Simulation summary

Vanadium incorporated on the Cd sublattice in chalcopyrite CdSiAs2 (space group I-42d) (1 of 8 replaced) was studied in GGA-PBEsol, where its net spin moment of the cell equals 3 μB and its largest spin moment on one atom equals 2.210 μB.
orthorhombic IrNi2CuAl4 (space group Pmm2) was studied in GGA-PBEsol, where its density of states within about 0.4 eV of the Fermi level equals 0.326 states/eV per atom, its shear modulus (Hill average) equals 83.36 GPa, its Young's modulus (Hill average) equals 216.5 GPa and its Poisson's ratio (Hill average) equals 0.298.